PBEsol predicts that Ge randomly substituted for Si in MoSi2 (space group I4/mmm) (Si-site fraction 18%, overall site fraction 12.2/100) has a density of states at the Fermi level of 0.089 states/(eV atom).
PBEsol predicts that amorphous solid W65P35 (melt-and-quench method) (remark: a learned potential made the glass) has a density of states at the Fermi level of 0.56 states/(eV atom).
LDA on PBEsol geometries gives site-exchange disorder in Ni2Al3 (space group P-3m1) (chemical long-range order 0.00 on a scale from 0 for random to 1 for ordered) (remark: the lattice partly rebuilt itself on relaxing; a cell changed shape, which a film might not allow) a density of states at the Fermi level of 0.38 states/(eV atom) and a ΔE per atom with respect to the ideal crystal of 0.254 eV per atom.
PBEsol on rescaled r²SCAN geometries gives a free-standing (111) slab, 0.61 nm thick, of CoSi2 (space group Fm-3m) (6 atomic layers, Si termination top and bottom, bulk-truncated d12(Si–Co) = 0.77 Å, ordered F adatoms (8.2 nm⁻²) on the top face only) a N(EF) per atom of the conductor of 0.293 states/(eV atom).
r²SCAN gives a freestanding [111]-oriented nanowire, 0.75 nm in diameter, of PtAl (space group P2_13) (modeled as a periodic Al13Pt13 cell of 26 atoms) (remark: partly reconstructed from the ideal cut) a density of states at the Fermi level of 0.373 states/(eV atom).
r²SCAN gives a free-standing 0.42 nm diameter [111] nanowire of NiAl (space group Pm-3m) (6 atoms per repeat, as Al3Ni3) a density of states at the Fermi level of 0.527 states/(eV atom).
PBEsol on rescaled r²SCAN geometries predicts that a free-standing (110) slab, 1.09 nm thick, of Ir (space group Fm-3m) (8-layer slab) (remark: a lower magnetic state may have been missed; functionals differ widely on its moments) has a density of states at the Fermi level of 1.53 states/(eV atom).
PBEsol gives amorphous solid Ta54Si36C10 (melt-and-quench method) (remark: a learned potential made the glass) a density of states at the Fermi level of 0.46 states/(eV atom).
r²SCAN gives a freestanding [100]-oriented nanowire, 0.62 nm in diameter, of NbAs (space group I4_1md) (modeled as a periodic Nb3As3 cell of 6 atoms) a density of states at the Fermi level of 0.707 states/(eV atom).
r²SCAN on PBEsol geometries predicts that randomly placed P atoms on Al sites in Al (space group Fm-3m) (12.0 per 100 lattice sites) has a density of states at the Fermi level of 0.37 states/(eV atom).
r²SCAN on PBEsol geometries gives randomly placed H atoms on N sites in HfN (space group Fm-3m) (5.8 per 100 lattice sites, or 12% of the N sites) a density of states at the Fermi level of 0.28 states/(eV atom).
PBEsol + non-self-consistent spin-orbit coupling on rescaled r²SCAN geometries predicts that a free-standing (111) slab, 3.01 nm thick, of RhAl (space group Pm-3m) (35-atomic-layer slab with two Al-terminated surfaces) has a density of states at the Fermi level of 0.244 states/(eV atom).
r²SCAN on PBEsol geometries gives amorphous solid V3Si (melt-and-quench method) (remark: a learned potential made the glass) a density of states at the Fermi level of 0.79 states/(eV atom) and an energy above the Pm-3n crystal of 0.253 eV/atom.
PBEsol + non-self-consistent spin-orbit coupling on rescaled r²SCAN geometries predicts that a freestanding [100]-oriented nanowire, 0.46 nm in diameter, of Mo2N (space group I4_1/amd) (modeled as a periodic Mo4N2 cell of 6 atoms) (remark: run without spin, though it may be magnetic) has a density of states at the Fermi level of 1.23 states/(eV atom).
r²SCAN on PBEsol geometries predicts that amorphous solid Rh80Al20 (melt-and-quench method) (remark: one sample is partly crystalline; a learned potential made the glass) has a density of states at the Fermi level of 1.1 states/(eV atom).
r²SCAN on PBEsol geometries predicts that randomly placed Cl atoms on N sites in TaN (space group P-6m2) (2.9 per 100 lattice sites, or 6% of the N sites) has a density of states at the Fermi level of 0.13 states/(eV atom).